First-principles data

| Compound | Space group | Functional | Result |
|---|---|---|---|
| BaCuOsO5 | C2/c | r2SCAN+U | absolute value of the nuclear quadrupole coupling constant of copper 11.7 MHz; highest NQR transition frequency for Cu 5.88 MHz |
| Br2 I4 K2 Pu1 | C2/m | r2SCAN+U | distance between the nearest plutonium and bromine atoms 2.76 angstrom; distance between the nearest plutonium and iodine atoms 3.00 angstrom; distance between the nearest potassium and bromine atoms 3.31 angstrom |